DFT results

When Zn at the Σ27 (115) symmetric tilt grain boundary (tilt axis [1-10]) in fcc Cu (A = 1.00 nm² per solute) is calculated with r²SCAN (remark: this method missed its lab check), the minimum segregation energy over all sites, relative to a substitutional site in bulk Cu (negative if bound) is -0.10 eV.